crystal; symmetry; system; method; remark; E_seg per Si atom (bulk → relaxed cleavage surface, negative values weaken cohesion) [eV]; relative change in relaxed W_sep vs. the pure crystal [%]; Griffith work of fracture after relaxation (both fracture surfaces together) [J/m2]
Ge; Fd-3m; cleavage through a sheet of Si on Ge sites in the (100) plane, 1.55 Si per nm² or 1 per 4 primitive cells of the plane, neutral cell, cut between atomic planes 1.42 Å apart; r²SCAN; "not checked against measurements; the clean faces are a reconstruction, which may need heat to form"; 0.24; 2.7; 2.19